Computed values

* bcc In: DFT-PBEsol (remark: doubtful) mean Fermi velocity 14.36 10⁵ m/s
* ordered Hf0.5Zr0.5N (P-6m2, No. 187), -0.5% uniaxial strain along [1-100]: WC (remark: doubtful) mean Fermi velocity 4.698 10⁵ m/s
* hcp Au: DFT (LDA) mean Fermi velocity 12.33 10⁵ m/s
* PdCoOS (R3m): DFT-PBE mean Fermi velocity 2.935 10⁵ m/s